| Crystal | Symmetry | Theory | Result |
|---|---|---|---|
| Sr3CaHf4O12 | Pm | r²SCAN | maximum e33 over all directions 0.27 C m⁻²; effective d33 along the optimum direction 1.5 pC/N; max. shear d coefficient 2.6 pC/N; absolute value of the hydrostatic piezoelectric charge coefficient 0.1 pC/N; effective g33 along the optimum direction 6.4 mV m/N; max. thickness-mode k² 0.1 % |
| BaCuTe2O7 | Ama2 | r2SCAN and HSE06 | maximum e33 over all directions 0.73 C m⁻²; effective d33 along the optimum direction 3.0 pC/N; max. shear d coefficient 4.0 pC/N; absolute value of the hydrostatic piezoelectric charge coefficient 4.1 pC/N; effective g33 along the optimum direction 24.2 mV m/N; max. thickness-mode k² 1.3 % |
| zinc gold gallium telluride (Zn₂AuGaTe₄) | I4̄2m | r2SCAN+rVV10 and r2SCAN | maximum e33 over all directions 0.04 C m⁻²; effective d33 along the optimum direction 0.6 pC/N; max. shear d coefficient 2.3 pC/N; absolute value of the hydrostatic piezoelectric charge coefficient 0.0 pC/N; effective g33 along the optimum direction 4.9 mV m/N; max. thickness-mode k² 0.0 % |
| SrFeRuO6 | P312 | r2SCAN+U and HSE06 | maximum e33 over all directions 0.10 C m⁻²; effective d33 along the optimum direction 0.5 pC/N; max. shear d coefficient 2.7 pC/N; absolute value of the hydrostatic piezoelectric charge coefficient 0.0 pC/N; effective g33 along the optimum direction 2.5 mV m/N; max. thickness-mode k² 0.0 % |
| S3 Se3 Zr2 | Pm | r2SCAN+rVV10 and r2SCAN | maximum e33 over all directions 0.18 C m⁻²; effective d33 along the optimum direction 2.4 pC/N; max. shear d coefficient 3.5 pC/N; absolute value of the hydrostatic piezoelectric charge coefficient 1.7 pC/N; effective g33 along the optimum direction 27.7 mV m/N; max. thickness-mode k² 0.4 % |
| B1 La1 Se3 | Pna2₁ | r²SCAN | maximum e33 over all directions 0.28 C m⁻²; effective d33 along the optimum direction 5.6 pC/N; max. shear d coefficient 10.2 pC/N; absolute value of the hydrostatic piezoelectric charge coefficient 2.3 pC/N; effective g33 along the optimum direction 45.1 mV m/N; max. thickness-mode k² 0.9 % |
| ZnSe | R3m | r²SCAN | maximum e33 over all directions 0.02 C m⁻²; effective d33 along the optimum direction 0.3 pC/N; max. shear d coefficient 0.6 pC/N; absolute value of the hydrostatic piezoelectric charge coefficient 0.2 pC/N; effective g33 along the optimum direction 3.6 mV m/N; max. thickness-mode k² 0.0 % |
| magnesium manganese oxide (MgMn₅O₈) | I4̄m2 | r2SCAN+U and HSE06 | maximum e33 over all directions 0.04 C m⁻²; effective d33 along the optimum direction 0.3 pC/N; max. shear d coefficient 0.9 pC/N; absolute value of the hydrostatic piezoelectric charge coefficient 0.0 pC/N; effective g33 along the optimum direction 3.4 mV m/N; max. thickness-mode k² 0.0 % |
| Ag2 Ge1 S4 Sr1 | I222 | r²SCAN | maximum e33 over all directions 0.11 C m⁻²; effective d33 along the optimum direction 2.9 pC/N; max. shear d coefficient 8.9 pC/N; absolute value of the hydrostatic piezoelectric charge coefficient 0.0 pC/N; effective g33 along the optimum direction 25.5 mV m/N; max. thickness-mode k² 0.1 % |
| N8 Si5 Sr2 | Pmn2₁ | r²SCAN | maximum e33 over all directions 0.13 C m⁻²; effective d33 along the optimum direction 0.6 pC/N; max. shear d coefficient 1.4 pC/N; absolute value of the hydrostatic piezoelectric charge coefficient 0.1 pC/N; effective g33 along the optimum direction 4.9 mV m/N; max. thickness-mode k² 0.0 % |
| Mn1 O24 P6 Ti3 V2 | R3 | r2SCAN+U and HSE06 | maximum e33 over all directions 0.68 C m⁻²; effective d33 along the optimum direction 4.4 pC/N; max. shear d coefficient 4.0 pC/N; absolute value of the hydrostatic piezoelectric charge coefficient 3.3 pC/N; effective g33 along the optimum direction 43.2 mV m/N; max. thickness-mode k² 2.6 % |
| As1 Se2 Te1 | P1 | r2SCAN+rVV10 and r2SCAN | maximum e33 over all directions 0.26 C m⁻²; effective d33 along the optimum direction 19.5 pC/N; absolute value of the hydrostatic piezoelectric charge coefficient 19.0 pC/N; effective g33 along the optimum direction 295 mV m/N; max. thickness-mode k² 5.4 %; k²_max (thickness-shear mode) 3.8 % |
| sodium strontium gallium arsenide (Na₃Sr₃GaAs₄) | P6₃mc | r2SCAN+rVV10 and r2SCAN | maximum e33 over all directions 0.44 C m⁻²; effective d33 along the optimum direction 7.8 pC/N; max. shear d coefficient 8.8 pC/N; absolute value of the hydrostatic piezoelectric charge coefficient 0.2 pC/N; effective g33 along the optimum direction 53.1 mV m/N; max. thickness-mode k² 1.8 % |
| Al1 Bi1 Cl4 Te1 | I4̄ | r2SCAN+rVV10 and r2SCAN | maximum e33 over all directions 0.04 C m⁻²; effective d33 along the optimum direction 1.9 pC/N; absolute value of the hydrostatic piezoelectric charge coefficient 0.0 pC/N; effective g33 along the optimum direction 23.6 mV m/N; max. thickness-mode k² 0.1 %; k²_max (thickness-shear mode) 0.4 % |
| zinc oxide (ZnO) | R3m | r²SCAN | maximum e33 over all directions 1.12 C m⁻²; effective d33 along the optimum direction 9.2 pC/N; max. shear d coefficient 14.6 pC/N; absolute value of the hydrostatic piezoelectric charge coefficient 0.0 pC/N; effective g33 along the optimum direction 93.0 mV m/N; max. thickness-mode k² 6.1 % |
| strontium iron iridium oxide (SrFeIrO₆) | P312 | r2SCAN+U and PBEsol+U | maximum e33 over all directions 0.22 C m⁻²; effective d33 along the optimum direction 5.9 pC/N; max. shear d coefficient 19.1 pC/N; absolute value of the hydrostatic piezoelectric charge coefficient 0.0 pC/N; effective g33 along the optimum direction 19.2 mV m/N; max. thickness-mode k² 0.1 % |
| mercury zinc selenide (HgZnSe₂) | Pmn2₁ | r2SCAN+rVV10 and r2SCAN | maximum e33 over all directions 0.28 C m⁻²; effective d33 along the optimum direction 5.8 pC/N; max. shear d coefficient 13.3 pC/N; absolute value of the hydrostatic piezoelectric charge coefficient 0.8 pC/N; effective g33 along the optimum direction 39.7 mV m/N; max. thickness-mode k² 0.6 % |
| Au2 Ba1 Ge1 S3 Se1 | P1 | r2SCAN+rVV10 and r2SCAN | maximum e33 over all directions 0.12 C m⁻²; effective d33 along the optimum direction 5.9 pC/N; absolute value of the hydrostatic piezoelectric charge coefficient 1.3 pC/N; effective g33 along the optimum direction 51.2 mV m/N; max. thickness-mode k² 0.3 %; k²_max (thickness-shear mode) 1.6 % |
| B3 Ca5 F1 O9 | Cm | r²SCAN | maximum e33 over all directions 0.69 C m⁻²; effective d33 along the optimum direction 6.2 pC/N; max. shear d coefficient 10.9 pC/N; absolute value of the hydrostatic piezoelectric charge coefficient 3.3 pC/N; effective g33 along the optimum direction 62.5 mV m/N; max. thickness-mode k² 3.2 % |
| zirconium oxide (ZrO₂) | Pca2₁ | r²SCAN | maximum e33 over all directions 1.52 C m⁻²; effective d33 along the optimum direction 3.3 pC/N; max. shear d coefficient 8.6 pC/N; absolute value of the hydrostatic piezoelectric charge coefficient 8.6 pC/N; effective g33 along the optimum direction 14.8 mV m/N; max. thickness-mode k² 2.9 % |
| MoSBr | F-43m | r²SCAN | maximum e33 over all directions 0.18 C m⁻²; effective d33 along the optimum direction 2.1 pC/N; max. shear d coefficient 3.6 pC/N; absolute value of the hydrostatic piezoelectric charge coefficient 0.0 pC/N; effective g33 along the optimum direction 28.0 mV m/N; max. thickness-mode k² 0.4 % |
| magnesium zinc oxide (MgZn₂O₃) | Imm2 | r²SCAN | maximum e33 over all directions 0.94 C m⁻²; effective d33 along the optimum direction 6.5 pC/N; max. shear d coefficient 11.2 pC/N; absolute value of the hydrostatic piezoelectric charge coefficient 0.2 pC/N; effective g33 along the optimum direction 85.7 mV m/N; max. thickness-mode k² 5.3 % |
| strontium manganese titanium oxide (Sr₂MnTiO₅) | Ima2 | r2SCAN+U and HSE06 | maximum e33 over all directions 2.03 C m⁻²; effective d33 along the optimum direction 15.6 pC/N; max. shear d coefficient 33.8 pC/N; absolute value of the hydrostatic piezoelectric charge coefficient 7.8 pC/N; effective g33 along the optimum direction 40.4 mV m/N; max. thickness-mode k² 4.3 % |
| rubidium beryllium fluoride (RbBe₂F₅) | C2 | r²SCAN | maximum e33 over all directions 0.15 C m⁻²; effective d33 along the optimum direction 2.7 pC/N; max. shear d coefficient 4.4 pC/N; effective g33 along the optimum direction 68.9 mV m/N; max. thickness-mode k² 1.0 %; k²_max (thickness-shear mode) 1.0 % |